Simulation summary

Formula; System; Functional; Result
La-doped wurtzite Al0.75Sc0.25N with La on 8.33% of cation sites; (0001) thin film under +3% biaxial strain, one quasirandom Al32Sc12La4N48 supercell; r2SCAN+rVV10; "average effective coordination number of Al 3.9; mean bond length at Al sites 1.935 Å; average effective coordination number of La 4.2; mean bond length at La sites 2.361 Å; average effective coordination number of Sc 4.1; mean bond length at Sc sites 2.124 Å"
zinc blende Al0.75Sc0.25N with In on 2.08% of the cation sites; stress-free, one quasi-random Al35Sc12InN48 cell; r2SCAN+rVV10; "average effective coordination number of Al 4.0; mean bond length at Al sites 1.908 Å; average effective coordination number of Sc 4.0; mean bond length at Sc sites 2.065 Å; average effective coordination number of In 4.0; mean bond length at In sites 2.117 Å"
rock-salt Al0.75Sc0.25N doped with 4.17 at.% Lu (cation basis); fully relaxed, single Al34Sc12Lu2N48 SQS; r2SCAN+rVV10; "average effective coordination number of Al 5.8; mean bond length at Al sites 2.067 Å; average effective coordination number of Sc 5.9; mean bond length at Sc sites 2.161 Å; average effective coordination number of Lu 5.9; mean bond length at Lu sites 2.194 Å"
oxygen-deficient, aluminum-doped ZrO2 in the tetragonal P42/nmc structure (compensating vacancies on 1.56% of O sites, dopants on 6.25% of cation sites and filling one by one the adjacent cation layers stacked along b of the polar cell); unstrained Zr30Al2O63 supercell; r2SCAN+rVV10; "average effective coordination number of Al 4.0; mean bond length at Al sites 1.809 Å; average effective coordination number of Zr 6.8; mean bond length at Zr sites 2.157 Å; average effective coordination number of O 3.2; mean bond length at O sites 2.122 Å"
Hf0.5Zr0.5O2 in the orthorhombic Pbcn structure with 3.12% Al and 3.12% Ta substitution on the cation sublattice; fully relaxed, single Hf15Zr15AlTaO64 SQS; r2SCAN+rVV10; "average effective coordination number of Al 5.9; mean bond length at Al sites 1.954 Å; average effective coordination number of Hf 5.8; mean bond length at Hf sites 2.078 Å; average effective coordination number of Zr 5.8; mean bond length at Zr sites 2.095 Å"
zb-Al0.75Sc0.25N:Si with Si on 12.5% of cation sites and compensating cation vacancies on 4.17%; fully relaxed, single Al28Sc12Si6N48 SQS; r2SCAN+rVV10; "average effective coordination number of Al 3.9; mean bond length at Al sites 1.898 Å; average effective coordination number of Sc 3.9; mean bond length at Sc sites 2.065 Å; average effective coordination number of Si 3.9; mean bond length at Si sites 1.766 Å"
wurtzite AlN with Zn on 8.33% of the cation sites and Zr on 8.33% of the cation sites; stress-free, one quasi-random Al40Zn4Zr4N48 cell; r2SCAN+rVV10; "average effective coordination number of Al 4.0; mean bond length at Al sites 1.895 Å; average effective coordination number of Zn 3.9; mean bond length at Zn sites 2.036 Å; average effective coordination number of Zr 4.0; mean bond length at Zr sites 2.056 Å"
nitrogen-deficient layered hexagonal Al0.75Sc0.25N (no buckling allowed) with Zn at a cation fraction of 18.8% compensated by vacancies at 6.25% of the nitrogen positions; fully relaxed, single Al27Sc12Zn9N45 SQS; r2SCAN+rVV10; "average effective coordination number of Al 4.3; mean bond length at Al sites 1.953 Å; average effective coordination number of Zn 3.8; mean bond length at Zn sites 2.044 Å; average effective coordination number of Sc 4.7; mean bond length at Sc sites 2.111 Å"
(Zn, Si)-codoped AlN in the rocksalt structure (8.33% and 8.33% of cation sites, respectively); fully relaxed, single Al40Zn4Si4N48 SQS; r2SCAN+rVV10; "average effective coordination number of Al 5.9; mean bond length at Al sites 2.019 Å; average effective coordination number of Si 5.9; mean bond length at Si sites 1.933 Å; average effective coordination number of Zn 6.0; mean bond length at Zn sites 2.116 Å"
Al0.75Sc0.25N:Ga (16.7 cat%), layered hexagonal structure with the layers fixed flat; epitaxially strained to the (0001) plane of the wurtzite phase at -1% biaxial strain, single Al28Sc12Ga8N48 SQS; r2SCAN+rVV10; "average effective coordination number of Al 3.2; mean bond length at Al sites 1.813 Å; average effective coordination number of Ga 3.1; mean bond length at Ga sites 1.839 Å; average effective coordination number of Sc 4.1; mean bond length at Sc sites 2.018 Å"
wurtzite AlN with Y on 16.7% of the cation sites; (0001) film at -2% biaxial strain, one quasi-random Al40Y8N48 cell; r2SCAN+rVV10; "average effective coordination number of Al 4.0; mean bond length at Al sites 1.891 Å; average effective coordination number of Y 4.0; mean bond length at Y sites 2.189 Å; average effective coordination number of N 3.7; mean bond length at N sites 1.907 Å"
cation-deficient wurtzite AlN with 2.08% of cation sites vacant to compensate Hf on 6.25% of cation sites; (0001) thin film under -1% biaxial strain, one quasirandom Al44Hf3N48 supercell; r2SCAN+rVV10; "average effective coordination number of Al 4.0; mean bond length at Al sites 1.883 Å; average effective coordination number of Hf 4.2; mean bond length at Hf sites 2.040 Å; average effective coordination number of N 3.9; mean bond length at N sites 1.889 Å"
B-substituted Al0.67Sc0.33N in the zinc blende structure, with a B cation site fraction of 8.33%; fully relaxed, single Al28Sc16B4N48 SQS; r2SCAN+rVV10; "average effective coordination number of Al 4.0; mean bond length at Al sites 1.905 Å; average effective coordination number of Sc 4.0; mean bond length at Sc sites 2.075 Å; average effective coordination number of B 3.2; mean bond length at B sites 1.545 Å"
AlN (wurtzite), Ga content 4.17% and Lu content 4.17% of cation sites; fully relaxed, single Al44Ga2Lu2N48 SQS; r2SCAN+rVV10; "average effective coordination number of Al 4.0; mean bond length at Al sites 1.893 Å; average effective coordination number of Ga 4.0; mean bond length at Ga sites 1.949 Å; average effective coordination number of Lu 4.0; mean bond length at Lu sites 2.126 Å"
h-BN-like bulk AlN (layers kept flat) with 25 cat.% B overall and alternating B-containing and B-free basal planes; unstrained Al36B12N48 supercell; r2SCAN+rVV10; "average effective coordination number of Al 4.5; mean bond length at Al sites 1.929 Å; average effective coordination number of B 3.0; mean bond length at B sites 1.510 Å; average effective coordination number of N 3.1; mean bond length at N sites 1.726 Å"
zinc blende Al0.83Sc0.17N with Ga on 16.7% of the cation sites; stress-free, one quasi-random Al32Sc8Ga8N48 cell; r2SCAN+rVV10; "average effective coordination number of Al 4.0; mean bond length at Al sites 1.901 Å; average effective coordination number of Sc 4.0; mean bond length at Sc sites 2.060 Å; average effective coordination number of Ga 4.0; mean bond length at Ga sites 1.954 Å"